DFT results

amorphous SiOₓ with x = 1.75 (modelled as Si40O70), one NH3 molecule, at one cell's bottleneck, in a ring of 8 Si and 7 O atoms, centred 2.39 Å from the nearest atom of the undisturbed glass, closest contact H to O 1.98 Å by PBE0-D3(BJ) on r²SCAN+rVV10 geometries (remark: not checked against measurements; the glass is a bond-switching model) → permeation barrier (highest point on the lowest-barrier path through the glass, relative to the free gas) 0.26 eV, bottleneck energy of the easiest diffusion path through the glass, relative to the most stable site 0.89 eV
non-crystalline ZrSiO4, one Ne atom, at one cell's bottleneck, in a ring of 5 Zr, 4 Si and 9 O atoms, centred 2.06 Å from the nearest atom of the undisturbed glass, closest contact Ne to O 2.34 Å by rev-vdW-DF2 on r²SCAN+rVV10 geometries (remark: not checked against measurements; a learned potential made the glass) → permeation barrier (highest point on the lowest-barrier path through the glass, relative to the free gas) 0.96 eV, bottleneck energy of the easiest diffusion path through the glass, relative to the most stable site 0.85 eV
SiOₓ (amorphous, x = 1.5, cell formula Si44O66), one N2 molecule by r²SCAN on r²SCAN+rVV10 geometries (remark: not checked against measurements; the glass is a bond-switching model; in some cells the top is approximate, as no saddle converged) → median E_a for permeation (highest transition state on the easiest route through the glass vs. the free gas, n = 5 cells) 1.20 eV